Al$_2$GeS (I$\bar{4}$2d), arsenic dopant on a germanium site, 1 in 8; HSE06 hybrid DFT; computed largest E$_g$ near the Fermi energy: 1.695 eV; computed highest occupied to lowest unoccupied eigenvalue gap: 0.000 eV
C$_3$Sc$_4$ (I$\bar{4}$3d), lead dopant on a scandium site, 1 in 16; DFT (PBEsol) (remark: doubtful: the moment doesn't fit the electron count, so bands are partly filled on this k-mesh); cell spin magnetic moment: 0.680 μ_B; maximum local spin moment: 0.043 μ_B
Cd$_2$MgSSe$_2$ (Imm2), (100) face, 12.6 Å film; r2SCAN meta-GGA; surface energy γ: 0.5 J/m^2
GeNb$_4$Se$_8$ (F$\bar{4}$3m); HSE12; computed band gap E$_g$: 0.0 eV
CoTi$_3$ (Imm2), (100) face, 8.6 Å film; r2SCAN meta-GGA; electron work function: 3.6 eV
F$_{12}$MnTa$_2$ (P$\bar{1}$), isolated sheet, 1 layer; HSE06 hybrid DFT; E$_{vac}$ − E$_{CBM}$: 3.5 eV
Br$_3$ClMgRb$_2$ (Immm), (100) face, 10.0 Å film; DFT (PBEsol); surface energy γ: 0.2 J/m^2
OP$_3$S$_4$Sc$_8$ (R$\bar{3}$m), arsenic dopant on a phosphorus site, 1 in 6; HSE06 hybrid DFT; N(E) within ~0.4 eV of E$_F$: 0.322 states/eV per atom